Computed values

threefold F beside Si in polar HfO2 at Δμ(O) = −3.7 eV; r2SCAN (Freysoldt) (remark: Fermi level 2 eV below the conduction edge); formation energy E$_{f}$: 1.18 eV